Compound & Symmetry & Functional & Result \\
\hline
BaAgAuGeS4 & C2 & r2SCAN+rVV10 & distance between the nearest germanium and sulfur atoms 2.21 Å; distance between the nearest gold and sulfur atoms 2.34 Å; distance between the nearest silver and sulfur atoms 2.46 Å; distance between the nearest barium and sulfur atoms 3.25 Å \\
Ga$_2$Ca$_2$GeO$_7$ & P2$_1$, no. 4 & r2SCAN meta-GGA & distance between the nearest germanium and oxygen atoms 1.72 Å; distance between the nearest gallium and oxygen atoms 1.78 Å; distance between the nearest calcium and oxygen atoms 2.40 Å \\